Calculated properties

1. TaSn2PtSe8 (Pm): r2SCAN+D3(BJ) formation energy -0.5 eV/atom
2. VIr3In2 (P4/mmm): PBEsol formation energy -0.2 eV/atom
3. BaInP (P4/nmm): r2SCAN+SOC formation energy -0.9 eV/atom
4. Y3C2 (R-3m): PBEsol formation energy -0.3 eV/atom
5. Pb3SeTe2 (C2/c): r2SCAN+rVV10 (remark: doubtful: it includes the strain energy of another functional's geometry) formation energy -0.6 eV/atom
6. Cs2CuAuBr6 (I4/mmm): PET-OMAD-S+D3(BJ) (machine-learned potential) formation energy -1.1 eV/atom
7. Zr4InSiC2 (P-6m2): HSE06 (remark: doubtful: it includes the strain energy of another functional's geometry) formation energy -0.9 eV/atom
8. Fr2MgS2 (Ibam): SCAN (remark: doubtful: it includes the strain energy of another functional's geometry) formation energy -1.5 eV/atom
9. BaSrMgZnN (Pmmm): HSE06 formation energy -0.2 eV/atom
10. TiNbCo2Pt2Al2 (C222): MACE-MPA-0 (machine-learned potential) formation energy -0.7 eV/atom
11. Ir4Pt4Cu3Ni3 (P1): LDA (remark: doubtful: it includes the strain energy of another functional's geometry) formation energy 0.1 eV/atom
12. CsCd2BO3Cl2 (R32): mBEEF formation energy -1.9 eV/atom
13. KLiMgO2 (C2/m): MACE-MPA-0+D3(BJ) (machine-learned potential) formation energy -2.2 eV/atom
14. BaMg2Ti2O7 (Cmm2): HSE06 formation energy -3.1 eV/atom
15. Sr5Ta3SbO15 (P3m1): MACE-MPA-0 (machine-learned potential) formation energy -3.0 eV/atom
16. Sr2Zr2Sb2OF2 (I4/mmm): BLYP (remark: doubtful: it includes the strain energy of another functional's geometry) formation energy -2.4 eV/atom
17. HfTa2Mn3 (P4/mmm): MACE-MPA-0 (machine-learned potential) formation energy -0.3 eV/atom
18. TiPt3Si6 (P3m1): r²SCAN formation energy -0.5 eV/atom
19. RbKNaSb (F-43m): PET-OMat-S (machine-learned potential) formation energy -0.4 eV/atom
20. Cr2Mn (P-3m1): MACE-MPA-0 (machine-learned potential) formation energy 0.0 eV/atom
21. Mg2BeHg9S6Te6 (Cm): r²SCAN formation energy -0.4 eV/atom
22. Ti3V5Cr16 (P-43m): r²SCAN (remark: doubtful: the reference from which the result counts may be unsound) formation energy 0.2 eV/atom
23. Mn2Sn3O8 (C2/m): r²SCAN formation energy -1.8 eV/atom
24. Mg2Cd2Hg4Te7Se (I4mm): r²SCAN formation energy -0.4 eV/atom
25. 2H-InAs: vdW-DF3-opt2 formation energy -0.2 eV/atom; vs experimental value: InAs (F-43m): formation enthalpy = -58.6 kJ/mol (298 K)
26. PbGeI4 (C2/m): LDA (remark: doubtful: it includes the strain energy of another functional's geometry) formation energy -0.8 eV/atom
27. TaNb2W5 (Cmcm): SOGGA (remark: doubtful: it includes the strain energy of another functional's geometry) formation energy -0.1 eV/atom
28. In3Ga2SbAs4 (Cm): BLYP+D3 (remark: doubtful: it includes the strain energy of another functional's geometry) formation energy -0.3 eV/atom
29. CaHfO3 (R-3): HSE06 formation energy -3.4 eV/atom; vs experimental value: CaHfO3 (Pnma): formation enthalpy = -425.1 kcal/mol, or -3.687 eV/atom (298 K)
30. MnFeAl4 (P4/mmm): HSE06 (remark: doubtful: it includes the strain energy of another functional's geometry) formation energy 0.0 eV/atom
31. Cs7RbAs2I2 (Pm): r²SCAN formation energy -0.9 eV/atom
32. Sc2Ir3Zn (P-3m1): PBEsol formation energy -0.7 eV/atom